First-principles data

PdPtTi₂Si₂ in No. 31, gallium at the silicon position (GaSi) (next to 1 Pd, 3 Pt and 5 Ti), substituted fraction x = 1/8
functional: PBE
lattice constant a: 3.815 Å
lattice constant b: 6.359 Å
lattice constant c: 7.456 Å
mean distance from the doped site to its 9 nearest neighbours: 2.639 Å
change in volume per atom: 0.835 %

In3P2As in P-3m1, C substituting for P, 1 in 8
functional: r2SCAN
lattice constant a: 3.877 Å
lattice constant c: 9.692 Å
mean distance from the doped site to its 6 nearest neighbours: 2.461 Å
change in volume per atom: -2.172 %